DFT results

## RbNaHg2Br6 (11-20) surface (R-3), 14.2 Å film
r2SCAN results
remark: doubtful: the cells may differ in a second way, such as a distortion that only some of them made, so their differences needn't come from the stated change
ionization potential (IP): 7.11 eV

## BaTiF6, slab model of the (11-20) surface, about 7 Å thick
mBEEF results
ionization potential (IP): 9.94 eV